{"formula": "hexagonal Al6 Ga2 Mn1", "sg": "P-62m", "case": "P-62m order with 67% unlike pairs", "xc": "r2SCAN", "remark": "not the ground state; doubtful", "ΔEf [eV per atom]": 0.08}
{"formula": "La4In5Se13", "sg": "Pbam", "xc": "SevenNet-0 (machine-learned potential)", "ΔEf [eV per atom]": -1.21}
{"formula": "tetragonal Fe1 Ni3 Y4", "sg": "I4/mmm", "xc": "r2SCAN+rVV10", "remark": "doubtful: it includes the strain energy of another functional's geometry", "ΔEf [eV per atom]": -0.11}
{"formula": "cubic Au1 F6 Rb2 Rh1", "sg": "Fm-3m", "xc": "HSE06", "ΔEf [eV per atom]": -2.00}
{"formula": "monoclinic Mn1 O4 Pd1", "sg": "C2/m", "xc": "r2SCAN+D3(BJ)", "ΔEf [eV per atom]": -1.20}
{"formula": "tetragonal Co4 Mo3 Ni5", "sg": "P4/mmm", "xc": "PBEsol", "ΔEf [eV per atom]": 0.00}
{"formula": "orthorhombic Ca2Sn", "xc": "PBEsol", "remark": "doubtful: it relaxed to a cell whose proportions differ from the given one's by over 8%", "ΔEf [eV per atom]": -0.69}
{"formula": "cubic Co1 Cu1 V6", "sg": "Pm-3", "xc": "PBEsol", "ΔEf [eV per atom]": -0.10}
{"formula": "monoclinic Cd1 I6 Mg2", "sg": "C2/m", "xc": "rev-vdW-DF2", "ΔEf [eV per atom]": -1.21}
{"formula": "orthorhombic Pd2 Pt6 Ru1", "sg": "Immm", "xc": "r2SCAN", "remark": "doubtful: the run may have ended in a false, metastable or unconverged electronic or spin state", "ΔEf [eV per atom]": 0.02}
{"formula": "orthorhombic Cr1 N4 Nb1 V2", "sg": "Cmmm", "xc": "MACE-MPA-0 (machine-learned potential)", "ΔEf [eV per atom]": -0.82}
{"formula": "orthorhombic Ba1 Pb4 Se5", "sg": "Immm", "xc": "LDA", "remark": "doubtful: it includes the strain energy of another functional's geometry", "ΔEf [eV per atom]": -0.80}